At the PBEsol level, LaPdPb (P6̄m2) (remark: without LO-TO splitting) shows an ω_max(Γ) of 150 cm^-1.